DFT results

SnGeSSe3 in Cm was studied in revPBE+D3(BJ), where its computed minimum direct energy gap equals 0.492 eV.